Formula  Space group  System  Functional  Remark  Workfunction [eV]
VRuNiGa  I-4m2  (100) surface, 5.7 Å film  DFT (LDA)  -  4.8
orthorhombic ZrMoSi (100) surface  Pnma, #62  thickness t = 13.9 Å  DFT-PBEsol  -  3.2
cubic Ti₃Ga (111) surface  Pm3̄m, #221  thickness t = 11.5 Å  DFT-HSE06  -  4.3
tetragonal Hf₄AlP (101) surface  P4/mcc, #124  thickness t = 4.1 Å  DFT-HSE06  -  3.8
orthorhombic VIr₂Al₈ (001) surface  Immm, #71  thickness t = 5.5 Å  DFT-PBEsol  -  4.6
Ni3Cu7  C2/m  (110) surface, 10.2 Å film  DFT (LDA)  -  4.9
orthorhombic La₃Al₂Sn₂ (100) surface  Immm, #71  thickness t = 4.4 Å  DFT-HSE06  -  3.3
Bi2O2BrI  -  neutral Bi-on-I antisite in a sheet, 24-atom cell  DFT-r2SCAN  doubtful  5.7
Hf3Cu  P4/mmm  (110) surface, 4.4 Å film  DFT-r2SCAN  -  4.0
La2Pd2Au3  C2/m  (001) surface, 13.4 Å film  SOGGA  -  4.4
CeCu₂Si₂  -  slab cut parallel to the (100) plane, thickness ≈ 8 Å  DFT-HSE06  -  3.9
trigonal VHfNbC₃ (112̄0) surface  P3m1, #156  thickness t = 9.4 Å  HSE12s  -  3.6